Computed values

1. bare TiN(100), reaction [C6H5S]* + MoCl5 → Cl* + [C6H5S]MoCl4* at a full inhibitor layer of benzenethiol (bound by PhSH → C6H5S* + ½ H2; 2.8 per nm²), 1.78 nm² cell, gas at 10 Pa: transition-state theory on optB88-vdW//r2SCAN+rVV10 (remark: not checked against measurements; from a constrained structure, not a true saddle; in the adsorbed product the ligand only bridges to the surface; no saddle was found; the product can fall back, so it assumes a further step that takes 1 s; with estimated vibrations) common logarithm of the net per-site reaction rate in s⁻¹ at 250 °C, competition from other reactions ignored -1.6, common logarithm of the net per-site reaction rate in s⁻¹ at 400 °C, competition from other reactions ignored -1.1, common logarithm of the net per-site reaction rate in s⁻¹ at 550 °C, competition from other reactions ignored -0.8
2. amorphous Al2O3 (7.2 OH·nm⁻²) following chemisorption of Ru(chd)(CO)3 as Ru(chd)(CO)2* + CO, reaction Ru(chd)(CO)2* + H2 → Ru(chd)(CO)2(H2) (which leaves the surface), 1.11 nm² slab cell, gas phase at 10 Pa: transition-state theory on HSE06-D3(BJ)//r2SCAN+rVV10 (remark: not checked against measurements; one patch of a glass that a learned potential made; the saddle may be that of another motion; the slab has a lower form) common logarithm of the net per-site reaction rate in s⁻¹ at 150 °C, competition from other reactions ignored -3.6, common logarithm of the net per-site reaction rate in s⁻¹ at 250 °C, competition from other reactions ignored -2.1, common logarithm of the net per-site reaction rate in s⁻¹ at 350 °C, competition from other reactions ignored -1.1, common logarithm of the net per-site reaction rate in s⁻¹ at 450 °C, competition from other reactions ignored -0.3
3. bare Cu(111), reaction Si(NCO)4 → Si(NCO)3* + NCO*, 0.88 nm² cell, gas at 10 Pa: transition-state theory on optB88-vdW//r2SCAN+rVV10 (remark: r2SCAN+rVV10 missed its lab check on sticking probabilities; a higher saddle may lie on the way; an unconfirmed saddle; the product can fall back, so it assumes a further step that takes 1 s) common logarithm of the net per-site reaction rate in s⁻¹ at 150 °C, competition from other reactions ignored -8.3, common logarithm of the net per-site reaction rate in s⁻¹ at 250 °C, competition from other reactions ignored -9.2, common logarithm of the net per-site reaction rate in s⁻¹ at 350 °C, competition from other reactions ignored -10.0, common logarithm of the net per-site reaction rate in s⁻¹ at 450 °C, competition from other reactions ignored -10.6
4. Si(100)-(2×1), with one H on each dimer atom, reaction Si-H* + Mo(NtBu)2(NMe2)2 → Si-Mo(NtBu)2(NMe2)* + HNMe2 (Mo(NtBu)2(NMe2)2 = bis(tert-butylimido)bis(dimethylamido)molybdenum), 2.36 nm² cell, gas at 10 Pa: transition-state theory on r2SCAN+rVV10 (remark: this method missed its lab check on sticking probabilities; a higher saddle may lie on the way) common logarithm of the net per-site reaction rate in s⁻¹ at 150 °C, competition from other reactions ignored -1.6, common logarithm of the net per-site reaction rate in s⁻¹ at 250 °C, competition from other reactions ignored -1.8, common logarithm of the net per-site reaction rate in s⁻¹ at 350 °C, competition from other reactions ignored -1.9, common logarithm of the net per-site reaction rate in s⁻¹ at 450 °C, competition from other reactions ignored -1.9
5. amorphous HfO2 with 6.7 OH per nm², reaction [C6H5O3P]H* + HfCl4 → [C6H5O3P]HfCl3* + HCl at a full inhibitor layer of phenylphosphonic acid (bound by PhPO3H2 + OH* → PC6H5O3* + H* + H2O; 3.3 per nm²), less one molecule per cell,, 1.19 nm² cell, gas at 10 Pa: transition-state theory on rev-vdW-DF2//r2SCAN+rVV10 (remark: not checked against measurements; one patch of a glass that a learned potential made; with estimated vibrations) common logarithm of the net per-site reaction rate in s⁻¹ at 150 °C, competition from other reactions ignored 4.1, common logarithm of the net per-site reaction rate in s⁻¹ at 250 °C, competition from other reactions ignored 4.1, common logarithm of the net per-site reaction rate in s⁻¹ at 350 °C, competition from other reactions ignored 3.9
6. Ru(0001) surface covered by a quarter monolayer of oxygen on hcp sites in a (2×2) pattern, reaction Hf(NMe2)4 → C8H23HfN4* + H* (by C-H scission, on the surface's metal atoms; Hf(NMe2)4 = tetrakis(dimethylamido)hafnium) at a full inhibitor layer of (dimethylamino)trimethylsilane (bound by SiMe3(NMe2) → SiC3H9* + C2H6N*; 1.1 per nm²), less one molecule per cell,, 1.76 nm² slab cell, gas phase at 10 Pa: transition-state theory on r2SCAN+rVV10 (remark: not checked against measurements; assumes that the H is carried off; with estimated vibrations) common logarithm of the net per-site reaction rate in s⁻¹ at 150 °C, competition from other reactions ignored 4.0, common logarithm of the net per-site reaction rate in s⁻¹ at 250 °C, competition from other reactions ignored 4.1, common logarithm of the net per-site reaction rate in s⁻¹ at 350 °C, competition from other reactions ignored 4.0
7. amorphous Si3N4, surface groups: 4.3 NH2/nm² + 4.3 NH/nm², reaction [C8H17O3P]H* + HfCp(NMe2)3 → [C8H17O3P]Hf(C5H5)(NMe2)2* + HNMe2 (HfCp(NMe2)3 = (cyclopentadienyl)tris(dimethylamido)hafnium) at a full inhibitor layer of octylphosphonic acid (bound by OctPO3H2 + NH2* → PC8H18O3* + NH3; 4.3 per nm²), 1.16 nm² slab cell, gas phase at 10 Pa: transition-state theory on HSE06-D3(BJ)//r2SCAN+rVV10 (remark: not checked against measurements; from a constrained structure, not a true saddle; its edge-sharing tetrahedra may be unusually reactive; one patch of a glass that a learned potential made; the final products' energy is unknown; the slab has a lower form; with estimated vibrations) common logarithm of the net per-site reaction rate in s⁻¹ at 150 °C, competition from other reactions ignored -66.7, common logarithm of the net per-site reaction rate in s⁻¹ at 250 °C, competition from other reactions ignored -54.8, common logarithm of the net per-site reaction rate in s⁻¹ at 350 °C, competition from other reactions ignored -46.6
8. SiOCH model surface of methylated a-SiO2 (2.8 Si-CH3/nm², 1.4 OH/nm²), reaction O-H* + CCTBA → O-Co2(CO)6(C6H10·H)* (CCTBA = dicobalt hexacarbonyl tert-butylacetylene), 1.45 nm² slab cell, gas phase at 10 Pa: transition-state theory on HSE06-D3(BJ)//r2SCAN+rVV10 (remark: r2SCAN+rVV10 missed its lab check on sticking probabilities; a lower path may exist; one patch of a glass that a learned potential made; the product can fall back, so it assumes a further step that takes 1 s; the slab may have a lower form; with estimated vibrations) common logarithm of the net per-site reaction rate in s⁻¹ at 150 °C, competition from other reactions ignored -20.7, common logarithm of the net per-site reaction rate in s⁻¹ at 250 °C, competition from other reactions ignored -18.1, common logarithm of the net per-site reaction rate in s⁻¹ at 350 °C, competition from other reactions ignored -17.7, common logarithm of the net per-site reaction rate in s⁻¹ at 450 °C, competition from other reactions ignored -17.5